Calculations on Fe6AlGe (space group P4/mmm) with DFT (PBEsol) yield a DOS within ~0.2 eV of EF of 0.553 states/eV per atom, a spin polarization around the Fermi energy of -54.31 % and a highest spin moment of any atom of 2.315 μ_B. Calculations on Co6N (space group No. 162) with TM yield a DOS within ~0.2 eV of EF of 1.082 states/eV per atom, a spin polarization around the Fermi energy of -48.27 % and a highest spin moment of any atom of 1.504 μ_B.